Computed values

DFT-PBEsol run on CaTi2Cu3 in P4/mmm finished: density of states within about 0.2 eV of the Fermi level = 1.038 states/eV per atom, spin polarisation near the Fermi level = 14.73 %, shear modulus (Hill average) = 33.03 GPa, Young's modulus (Hill average) = 88.74 GPa, elastic constant C11 = 113.4 GPa, elastic constant C12 = 85.53 GPa
DD-r²SCANH run on RbAlIn2Cl6 in R3 finished: calculated smallest direct gap = 5.561 eV
DFT-PBEsol run on NaTlSe2 (sodium thallium selenide) in R3m finished: shear modulus (Hill average) = 13.77 GPa, Young's modulus (Hill average) = 36.75 GPa, elastic constant C11 = 61.28 GPa, elastic constant C12 = 36.17 GPa, elastic constant C13 = 18.32 GPa, elastic constant C33 = 65.58 GPa
OFR2 run on Zr-Au-Zn compound Zr2AuZn in Pmmm finished: volume = 18.6 Å³/atom
WC run on Ni-Pt-Pb compound NiPtPb2 in P-3m1 finished: density of states within about 0.2 eV of the Fermi level = 0.499 states/eV per atom, mean Fermi velocity = 7.691 10⁵ m/s
PBEsol+DMFT run on HfV2PtS8 in C2/m finished: calculated band gap = 0.00 eV
DFT-PBEsol run on Sc2CrAuC (scandium chromium gold carbide) in P4/mmm, pressurized to 4 GPa finished: density of states within about 0.2 eV of the Fermi level = 0.639 states/eV per atom, spin polarisation near the Fermi level = -2.25 %
DFT-HSE06 run on Na2CdO2 (sodium cadmium oxide) in I4/mmm finished: calculated band gap = 2.55 eV
DFT-PBEsol run on InAl6N7 (indium aluminum nitride) in R3m, uniaxial [0001] strain of -0.5% finished: energy relative to the unstrained cell = 0.335 meV/atom, uniaxial stress, positive in tension = -1.925 GPa
LAK run on Hf-In compound Hf3In in Pm-3n finished: formation energy = -0.06 eV/atom
DFT-HSE06 run on Mg2Zn3SSe4 in R3m, +0.8% biaxial strain in the (10-10) plane finished: calculated band gap = 2.55 eV
DFT-HSE06 run on SiC in Imm2 finished: calculated band gap = 1.23 eV [experiment: SiC (2H, P63mc): band gap = 3.3 eV]
DFT-PBEsol run on MgCuP (magnesium copper phosphide) in F-43m finished: elastic constant C44 = 41.08 GPa, Poisson's ratio (Hill average) = 0.299, longitudinal speed of sound in a polycrystal = 5.903 km/s, transverse speed of sound in a polycrystal = 3.159 km/s, elastic Debye temperature = 416.7 K
DFT-PBEsol run on Y2ScAlO6 (yttrium scandium aluminum oxide) in R-3 finished: volume = 11.2 Å³/atom
DFT-r2SCAN run on Sr2CdSi (strontium cadmium silicide) in Amm2, lattice parameters set to Sr2InSi values (remark: doubtful) finished: resistivity at 300 K = 124.2 μΩ cm
DFT-HSE06 run on TiAl in Fd-3m finished: density of states within about 0.2 eV of the Fermi level = 0.583 states/eV per atom, spin polarisation near the Fermi level = -38.15 %, largest spin moment on one atom = 1.540 μB
DFT-r2SCAN run on InGaAl2Sb3As in Cm finished: volume = 28.9 Å³/atom
r²SCAN+D3(BJ) run on titanium triselenide in P21/m, strained +1.2% in shear between [010] and [100] finished: mean distance to the nearest neighbour = 2.452 Å, shortest distance from Ti to its first shell of neighbours = 2.588 Å, longest distance from Ti to its first shell of neighbours = 2.842 Å
DFT-HSE06 run on Zr-Hf-Al compound Zr3HfAl8 in P3m1 finished: calculated band gap = 0.00 eV
BLYP run on Zr-W-Cr compound Zr4WCr in P4/mmm finished: magnetic moment = 0.25 μB/atom
DFT-r2SCAN run on MgHg3SeTe3 in R3m, +0.8% (0001) biaxial strain (remark: without LO-TO splitting) finished: highest zone-center phonon = 254 cm-1
DFT-PBEsol run on SrV2O6 in C2/m finished: calculated smallest direct gap = 2.937 eV
GW (G0W0 from r²SCAN) run on BeSiSb2 in I-42d finished: calculated band gap = 0.99 eV
MACE-MPA-0 (machine-learned potential) run on Mg-Zr-Co compound MgZrCo4 in F-43m finished: longitudinal speed of sound in a polycrystal = 5.478 km/s, transverse speed of sound in a polycrystal = 2.728 km/s, elastic Debye temperature = 381.7 K
DFT-r2SCAN run on Mg-Hf-Ir-Ga compound MgHfIrGa in F-43m finished: calculated band gap = 0.00 eV
vdW-DF3-opt2 run on Sr2SCl2 in R-3m finished: shear modulus (Hill average) = 12.21 GPa, Young's modulus (Hill average) = 31.05 GPa, elastic constant C11 = 59.41 GPa, elastic constant C12 = 16.89 GPa, elastic constant C13 = 12.56 GPa
rVV10 run on Ti3S2Se4 in P3m1 finished: volume = 21.6 Å³/atom
DFT-HSE06 run on CdHg4S3Te2 in R3m, on the lattice of MgHg4S3Te2 finished: calculated band gap = 0.00 eV
DFT-PBEsol run on MgCdO2 (magnesium cadmium oxide) in Pmmn finished: electron effective mass = 0.21 m_e
MACE-MPA-0 (machine-learned potential) run on Hf-Cu-In compound HfCuIn in P63/mmc finished: shear modulus (Hill average) = 56.24 GPa, Young's modulus (Hill average) = 144.2 GPa, elastic constant C11 = 201.7 GPa, elastic constant C12 = 88.27 GPa, elastic constant C13 = 69.66 GPa, elastic constant C33 = 149.4 GPa
MACE-MPA-0 (machine-learned potential) run on Li12Bi3Sb (lithium bismuth antimonide) in Pm-3m finished: shear modulus (Hill average) = 23.18 GPa, Young's modulus (Hill average) = 54.66 GPa, highest zone-centre vibration of the computed cell = 357.7 cm⁻¹, energy of mixing from Li3Sb and Li3Bi in the Fm-3m structure = 2.042 meV/atom, Poisson's ratio (Hill average) = 0.179
DFT-PBEsol run on Mg-Y-Ga compound MgY4Ga3 in P4/mmm finished: density of states within about 0.2 eV of the Fermi level = 0.598 states/eV per atom, shear modulus (Hill average) = 35.50 GPa, Young's modulus (Hill average) = 89.91 GPa, elastic constant C11 = 128.0 GPa, elastic constant C12 = 11.70 GPa, elastic constant C13 = 53.38 GPa